Q: What does DFT-r2SCAN give for H_i–F_O in monoclinic hafnia [No. 14] (on the O site with 4 Hf neighbours at a mean 2.20 Å, net spin 1 μB at charge -1 and 0 μB at charge -2, in a metastable form at charge -1) (remark: it has rearranged away from the named sites; one charge is never the lowest (negative U); from an extrapolated curve; such barriers missed their lab check, and real ones can be far lower)?
A: The Eb (Marcus), electron capture, q = -1 is 0.13 eV.

Task: estimate the DFT-r2SCAN result for N on Si's site in diamond cubic Si [Fd-3m] (net spin 0 μB at charge +1 and 1 μB at charge 0) (remark: other motions may carry the capture; the carrier changes its orbital on the way; from an extrapolated curve; such barriers missed their lab check, and real ones can be far lower).
Answer: Eb (Marcus), electron capture, q = +1 0.04 eV